Simulation summary

transition-state theory on HSE06-D3(BJ)//r2SCAN+rVV10 gives the reaction O-H* + Hf(MeCp)2Me2 → O-Hf(MeCp)2Me* + CH4 (Hf(MeCp)2Me2 = dimethylbis(methylcyclopentadienyl)hafnium) at a full inhibitor layer of acetylacetone (enol) (bound by Hacac + OH* → C5H7O2* + H2O; 3.3 per nm²), less one molecule per cell, on amorphous HfO2 with 6.7 OH/nm² (1.19 nm² cell, gas at 10 Pa) (remark: not checked against measurements; a surface atom is drawn up, over an unknown barrier; an unconfirmed saddle; one patch of a glass that a learned potential made; with estimated vibrations) an Arrhenius parameter E_a for the rate constant from the adsorbed state at 250 °C of 1.83 eV, a log10(k/s⁻¹) from the adsorbed state at 250 °C of -6.4, a decadic logarithm of the reverse reaction rate constant, k in s⁻¹, at 250 °C of -10.9 and a log10 of the reactive uptake coefficient at 250 °C of -18.1. transition-state theory on optB88-vdW//r2SCAN+rVV10 gives Mo(CO)6 adsorbed on a full inhibitor layer of benzenethiol (bound by PhSH → C6H5S* + ½ H2; 2.8 per nm²), less one molecule per cell, on TiN (100), bare (1.78 nm² cell, gas at 10 Pa) (remark: not checked against measurements; its electronic state is in doubt; with estimated vibrations) a log10 of the equilibrium site occupancy (fraction of sites) by the intact molecule at 250 °C, neglecting reactions of -4.3.